First-principles data

We ran DFT (PBE) on FeBe4Al (F-43m) and found that its calculated bandgap is 0.00 eV.
We ran DFT (r2SCAN) on Nd₃Pt₃Bi₄ (R3m, No. 160) and found that its ΔH_f is -0.86 eV atom⁻¹.
When KPdO₂(NO₃) (P3, No. 143) is calculated with DFT (r2SCAN), the calculated bandgap is 0.00 eV.
When NaInSe2 (P63/mmc) is calculated with DFT (r2SCAN), the ΔH_f is -0.99 eV atom⁻¹.